Computed values

compound	case	theory	remark	result
clean Ru(0001)	reaction Ru(chd)(CO)3 → C9H7O3Ru* + H* (by C-H scission; Ru(chd)(CO)3 = tricarbonyl(1,3-cyclohexadiene)ruthenium) at a full inhibitor layer of acetylacetone (enol) (bound by Hacac → C5H7O2* + ½ H2; 2.5 per nm²), surface cell area 1.57 nm²	r²SCAN+rVV10	not checked against measurements; the inhibitors move aside, over an unknown barrier	transition-state energy (relative to the separated reactants) 0.81 eV; activation barrier (from the adsorbed state) 1.60 eV; shift of the transition-state energy by the inhibitor (inhibited less uninhibited surface, each at its best site) 3.79 eV; reaction energy (from the separated reactants to the adsorbed products) 0.39 eV
electron-impact dissociative attachment of BeF₂ gas forming BeF and F⁻	-	ωB97M-V//ωB97X-D3(BJ)	not checked against measurements	thermochemical threshold energy at 0 K 3.86 eV
c-Si	Zn–Ge complex (Zn_Si–Ge_Si), charge 0, spin 1, about Cs symmetry, nucleus: Ge with 3 Si at 2.37 to 2.40 Å and 1 Zn at 2.50 Å, part of the defect and with the most spin	DFT-HSE06	the ground state is unsure; the isotropic part lacks core polarization	isotropic ⁷³Ge hyperfine coupling a -17.8 MHz; axial ⁷³Ge hyperfine coupling b (A∥ = a + 2b) -7.59 MHz
non-crystalline In–Ga–Zn oxide with [In]:[Ga]:[Zn] = 2:2:1	O atom (neighbours Ga at 1.87 Å (which has 4 O), Ga at 1.87 Å (5 O), Ga at 1.90 Å (5 O)), no defects, quench #2, broadening = 1 eV, energy calibrated to expt. ZnO peak	LAK with a full core hole on r²SCAN geometries	such values missed their lab check; a learned potential made the glass	onset of the O K-edge absorption (where the cross-section reaches 0.25 Mb) 533.32 eV; centroid of the O K-edge absorption (over 528 to 548 eV) 538.58 eV; peak energy of the O K-edge absorption (1st of 2 peaks) 535.6 eV; peak energy of the O K-edge absorption (2nd of 2 peaks) 537.7 eV
phenol adsorbed on Ir(111), with a quarter layer of O in fcc hollows (2×2)	coverage 0.98 × 10¹⁴ cm⁻², molecular state	r²SCAN+rVV10	a bond of the surface opens	net Bader charge on the adsorbate 0.58 e; work function change on adsorption -0.72 eV
bare α-quartz SiO2(0001), closed by siloxane bridges	-	HSE06+D3(BJ)//r²SCAN+rVV10	a thin slab's edges, which may be those of its other face	valence band maximum relative to the vacuum level -9.68 eV; conduction band minimum relative to the vacuum level -1.99 eV
H₃O⁺-assisted hydrolysis of Si(OH)₃–NHSi(CH₃)₃ (a cluster mimicking SiCN) at the Si–N bond in water	1 M etchant, 3 more waters treated explicitly, associative channel	r²SCAN-D4/SMD//B3LYP-D4	this method missed its lab check; the vibrations don't confirm a saddle	Gibbs energy of the first transition state relative to the separated reactants (Si-O forms, 25 °C) 22.8 kJ/mol
Ge(001) 2×1 surface with the first layer replaced by Si, without co-adsorbates	reaction H* + H* → H2(g) (recombinative desorption) at neighbouring atoms of two dimers in one row (Si-H and Si-H), 2.56 nm² supercell	r²SCAN+rVV10	a bare dimer is flat rather than buckled in some state	zero-point correction to the activation barrier -0.10 eV
amorphous silicon oxycarbide with 9% C and no H (modelled as Si42C10O64)	one Ar atom, at one cell's bottleneck, in a ring of 10 Si, 1 C and 9 O atoms, centred 2.33 Å from the nearest atom of the undisturbed glass, closest contact Ar to O 2.57 Å	transition-state theory on r²SCAN+rVV10	not checked against measurements; the glass is a bond-switching model; uncertain by an order of magnitude or more; a real film may be far more permeable	log10 of the permeability in mol/(m s Pa) (that cell's, dilute gas, 200 °C) -23.9; log10 of the permeability in mol/(m s Pa) (that cell's, dilute gas, 400 °C) -21.0; log10 of the permeability in mol/(m s Pa) (that cell's, dilute gas, 900 °C) -18.0
gas-phase dissociative ionization e⁻ + GeMeEt → GeEt⁺ + CH3 + 2 e⁻	-	CCSD(T)//ωB97X-D3(BJ)	not checked against measurements	thermochemical threshold energy at 0 K 9.62 eV
gas-phase reaction InMe2(NHMe) → InMe2 + NHMe	-	a collision-limit estimate on PBE0-D3(BJ)	not checked against measurements	log10 of an upper bound on the high-pressure rate constant in s⁻¹ (200 °C) -11.2; log10 of an upper bound on the high-pressure rate constant in s⁻¹ (300 °C) -5.9; log10 of an upper bound on the high-pressure rate constant in s⁻¹ (400 °C) -2.3
β-Si₃N₄	O interstitial, charge +1, spin 1/2, about C1 symmetry, nucleus: Si with 4 N at 1.69 to 1.80 Å, 1.8 Å from the atom with the most spin, the lower in isotropic coupling's size of 2 such	DD-PBE0 on HSE06 geometries	-	net spin on the atom (in its Voronoi cell) 0.005 electrons